We ran r2SCAN+rVV10 on the reaction RuO4 → RuO3* + O* at a full inhibitor layer of methanesulfonic acid (bound by MeSO3H → CH3SO3* + ½ H2; 5.7 per nm²) on bare Ru(0001) (1.57 nm² cell) (remark: not checked against measurements; includes a rearrangement of the surface; the inhibitors move aside, over an unknown barrier) and found that its reaction energy from the separated reactants to the adsorbed products is -1.81 eV.
When the reaction BuPO3H2 → O2P(OH)Bu* + H* (by O-H scission, opening one of the surface's Si-Si bonds; BuPO3H2 = butylphosphonic acid) on Si(100)-(2×1) with two H per dimer, one on each dimer atom (supercell area of 1.18 nm²) is calculated with optB88-vdW//r2SCAN+rVV10 (remark: not checked against measurements), the reaction energy from the separated reactants to the adsorbed products is -1.34 eV.
We ran r2SCAN+rVV10 on the reaction [C8H11O2Si]* + Ru(tmm)(CO)3 → [C8H11O2Si]Ru(tmm)(CO)2* + CO (Ru(tmm)(CO)3 = tricarbonyl(trimethylenemethane)ruthenium) at a full inhibitor layer of trimethoxy(phenyl)silane (bound by SiPh(OMe)3 + H* → SiC8H11O2* + CH4O; 2.1 per nm²), less one molecule per cell, on a-SiO2 slab with 4.1 surface OH per nm² (supercell area of 1.45 nm²) (remark: not checked against measurements; one patch of a glass that a learned potential made; the reference layer relaxed to a lower form; the separated products may be too high; the slab has a lower form) and found that its net reaction energy with reactants and products at infinite separation is 1.32 eV.
When the surface reaction CHCH2CCCHCHC(ads) + O(ads) → CHCHCCCHCHC(ads) + OH(ads) on Ir(211) is calculated with RPBE//rev-vdW-DF2 (remark: not checked against measurements), the reaction energy relative to isolated adsorbed species, without coadsorbate interactions is -0.06 eV.
When the reaction SiH4* + F* → SiH3* + HF* on Mo(110) precovered with 10.7 F per nm² (A = 1.12 nm²) is calculated with RPBE//rev-vdW-DF2 (remark: not checked against measurements; the layer rearranges into a higher form than its reference, and a lower one may exist; an adsorbed state may be short-lived; it may split as it lands; the layer has a lower arrangement that the search missed), the reaction energy relative to isolated adsorbed species, without coadsorbate interactions is -0.05 eV.
We ran optB88-vdW//r2SCAN+rVV10 on the reaction MoO2(acac)2 → MoO(acac)2* + O* (MoO2(acac)2 = bis(acetylacetonato)dioxomolybdenum) on bare W(110) (1.48 nm² cell) (remark: not checked against measurements; a structure isn't fully relaxed; other bonds change too) and found that its reaction energy before product desorption, relative to the separated reactants, with the surface annealed is -6.03 eV.
When the reaction AlH2* + CuI* → AlH2I* + Cu* on Cu(111) is calculated with rev-vdW-DF2 (remark: this method puts whole depositions too far uphill), the reaction energy relative to isolated adsorbed species, without coadsorbate interactions is -0.01 eV.
When formation of cyclo[C(CH2CH3)(O)CCCHCH]* and H* from cyclo[C(CH2CH3)(O)CHCCHCH]* on the Rh(211) facet is calculated with RPBE//rev-vdW-DF2 (remark: not checked against measurements), the reaction energy relative to isolated adsorbed species, without coadsorbate interactions is -0.19 eV.